## ZnSnO₃ (amorphous), reaction Zn-O + HF → Zn-F + H-O of one molecule with one Zn-O bond, at one 2.07 Å bond picked for a low transition state, with the attacked Zn bonded to 4 O, and the leaving O to 3 Zn and 1 Sn at angles of 97°, 111° and 125° to the bond
PBE0-D3(BJ) on r²SCAN+rVV10 geometries results
remark: a learned potential made the glass
theoretical E_LUMO − E_HOMO at Γ for the starting cell without the molecule: 3.16 eV

## indium phosphide in F4̄3m, C_P substitutional defect at a 90° Shockley partial with In core, Burgers vector 1/6⟨112⟩, line along ⟨110⟩, glide plane (111), core structure: glide set, with the double-period reconstruction, one defect per 16.7 Å of line
r²SCAN results
remark: this method missed its lab check in Si; includes the potential of a charged line, which depends on the cell
binding energy of the defect to the dislocation, positive for attraction, Fermi level 64% of the way from VBM to CBM, charge state +1 at the core vs -1 in the bulk: 0.39 eV
binding energy to the dislocation in charge state -1 (positive = attractive): -0.14 eV

## near-interface O vacancy complexed with 2 H atoms at Al₂O₃/GaN(0001), 1.1 Å into the amorphous Al2O3 from interface 1, the Ga face, (0001), of GaN against Al2O3
r²SCAN results
remark: one site in one model; one charge is only metastable; the same calculation in HSE06 missed its lab check
Fermi level position above the GaN VBM where the stable charge state changes between +2 and +1: 2.63 eV

## overall reaction TiI₄(g) + 6 SiH₂Cl₂(g) = TiSi₂(s) + 4 SiHCl₃(g) + 2 H₂(g) + 4 HI(g)
CCSD(T) with measured sublimation enthalpies and rev-vdW-DF2's formation energy of the solid results
enthalpy of reaction at 298 K: 1.61 eV

## the aqueous cleavage of the Si-Si bond of Si(SiH3)F2-SiH3 (a cluster model of silicon) by OH⁻, 2 further explicit waters, etchant at 1 mol/L, associative path
B3LYP-D4/C-PCM results
remark: this method missed its lab check
Gibbs energy change at 25 °C on going from the structure at the foot of the ωB97M-V barrier to the one at its top: 53.3 kJ/mol

## heavily Si-doped GaAlAs₂ (P-4m2) with 3.12% substitution on the Ga sublattice (3.4×10²⁰ cm⁻³), ordered alloy, periodic array of neutral dopants, at the undoped r2SCAN lattice, no spin-orbit coupling
r²SCAN results
remark: not checked against measurements
undoped-host Γ-valley offset E_Γ − E_c: 0.074 eV
doping-induced shift of the Γ valley relative to the conduction band edge: 0.002 eV
undoped-host energy of the Γ–M conduction valley 0.94 of the way from Γ toward M, measured from the CBM: 0.304 eV
change on doping in the energy of the conduction valley at 0.94 of the way from Γ to M relative to the band edge: 0.021 eV

## near-interfacial V_O in an amorphous Y₂O₃/SiO₂ bilayer, both layers amorphous, 3.0 Å into the amorphous SiO2 from interface 1, at a site bonded to 2 Si
TASK results
remark: one site in one model; a nearby site is lower; a lower state of another sort isn't counted; includes a wider rearrangement of the stack; not converged with the cell's size; the same calculation in HSE06 missed its lab check
effective U for charge state +1: -3.09 eV

## hexagonal lanthanum oxide, N atom occupying an O lattice site (N_O), net spin 0 μB at charge +1 and 1 μB at charge 0, in a metastable form at charge 0
HISS results
remark: one charge is never the lowest (negative U); such values missed their lab check
vertical photoionization energy for electron emission from charge state 0: 2.18 eV